Computed values

Task: estimate the HSE03 result for a (010)-oriented monoclinic Cu2CdGeS3Se surface (Cm, monoclinic) (11.7 Å film) (remark: doubtful: it includes the strain energy of another functional's geometry).
Answer: surface energy σ 0.49 J/m^2

Q: What does DFT-PBEsol give for a (100)-oriented orthorhombic Y3Pt surface (Pnma, orthorhombic) (3.5 Å film)?
A: The surface energy σ is 1.25 J/m^2.

Task: estimate the DFT-r2SCAN result for a (001)-oriented tetragonal LaCo4B4 surface (P4_2/n, tetragonal) (5.6 Å film).
Answer: surface energy σ 2.61 J/m^2

Q: What does DFT-r2SCAN give for a (100)-oriented tetragonal CaZrP surface (P4/nmm, tetragonal) (10.2 Å film)?
A: The surface energy σ is 1.27 J/m^2.